Computed values

Compound; Case; Functional; Remark; Energy of the transition state relative to the neutral site alone and HF in the gas [eV]
vacant O site near the interface of (001)-oriented monoclinic HfO2 on amorphous SiO2; 2.2 Å into the amorphous SiO2 from interface 1, total charge 0, reaction: among the atoms of Si-Si + HF, a step that breaks Hf-F, O-Si, Si-F, Si-O and Si-H and forms Si-H and Si-F; HISS; "one path at one site in one model; a more direct path may be much lower; not checked against measurements"; -1.28
normal In-O bond near the interface of a-Al2O3 on a-In3GaZn2O8; 3.3 Å into the amorphous In3GaZn2O8 from interface 2, total charge 0, reaction: among the atoms of In-O + HF, a step that breaks Zn-O and O-H and forms Zn-O, Zn-O and O-H; HSE06 hybrid DFT; "one path at one site in one model; a more direct path may be much lower; not checked against measurements"; 0.43
normal In-O bond near the interface of a-Al2O3 on a-InGaZn4O7; 2.0 Å into the amorphous InGaZn4O7 from interface 2, total charge 0, reaction: among the atoms of In-O + HF, a step that breaks In-O, Zn-F, Zn-O, Zn-O, O-H and Al-O and forms In-F, Zn-O, Zn-O, Zn-F, O-Al, Al-O and O-H; RPBE; "one path at one site in one model; a more direct path may be much lower; not checked against measurements"; 1.18
normal Zn-O bond near the interface of a-HfO2 on a-InGaZn4O7; 1.9 Å into the amorphous InGaZn4O7 from interface 2, total charge 0, reaction: among the atoms of Zn-O + HF, a step that breaks Zn-O, Zn-F, O-Hf, Hf-O and O-H and forms Zn-F, O-Hf, O-H and Hf-O; RPBE; "one path at one site in one model; a more direct path may be much lower; may include a change elsewhere in the stack; an end point may not be fully relaxed; not checked against measurements"; 0.85
normal In-O bond near the interface of a-Al2O3 on a-InGaZnO4; 3.3 Å into the amorphous InGaZnO4 from interface 2, total charge 0, reaction: In-O + HF → In-F + H-O; r²SCAN+rVV10; "one path at one site in one model; more than one step, with one saddle converged; not checked against measurements"; -0.32
a regular Ge-Ge bond near the interface of GeO2 on Ge(001); 1.1 Å into the Ge from interface 1, total charge 0, reaction: Ge-Ge + HF → Ge-F + H-Ge; RPBE; "one path at one site in one model; more than one step, with one saddle converged; not checked against measurements"; 2.75
regular Al-O bond near the interface of Al2O3 on Al0.25Ga0.75N(0001); 1.6 Å into the amorphous Al2O3 from interface 1, the Ga face, (0001), of Al0.25Ga0.75N against Al2O3, total charge 0, reaction: among the atoms of Al-O + HF, a step that breaks O-Al, Al-F, O-H and Al-F and forms O-H, O-Al, Al-F and Al-F; r2SCAN meta-GGA; "one path at one site in one model; a more direct path may be much lower; not checked against measurements"; 1.40
a regular Si-O bond near the interface of orthorhombic Hf0.5Zr0.5O2(100) on amorphous SiO2; 0.6 Å into the amorphous SiO2 from interface 1, total charge 0, reaction: among the atoms of Si-O + HF, a step that breaks Hf-O, Hf-O, Si-O, Si-F and O-H and forms Hf-O, Hf-O, Si-F, Si-O and O-H; r²SCAN+rVV10; "one path at one site in one model; a more direct path may be much lower; may include a change elsewhere in the stack; more than one step, with one saddle converged; not checked against measurements"; 0.90